First-principles data

formula, symmetry, functional, magnetic moment per atom [μB/atom]
monoclinic Cs4CrAgAs3, "P21/m, monoclinic", r2SCAN, 0.0